Crystal, Case, Functional, Remark, Quadrupole coupling C_Q of ¹⁷O [MHz]
low-density amorphous structure of InGaZnO4 at 5.24 grams per cubic centimetre, "O atom (bonded to 1 In and 2 Zn; 3.84 Å from the defect) at an O vacancy (charge 0; the missing O was bonded to 1 In, 1 Ga and 1 Zn; nearest metals Ga at 1.5 Å, In at 1.9 Å, Zn at 3.0 Å, Zn at 3.4 Å and Zn at 3.7 Å)", LAK on r2SCAN geometries, such values missed their lab check; a learned potential made the glass, 5.12